DFT results

Compound	System	Theory	Remark	Stable charge across the gap of amorphous InGaZnO4 [e]
an O vacancy near the interface of amorphous SiO2 on amorphous InGaZnO4	2.2 Å into the amorphous InGaZnO4 from interface 1, at a site bonded to 1 Ga + 1 In + 1 Zn	r²SCAN	one site in one model; shallow levels aren't counted; a lower structure may be missing	2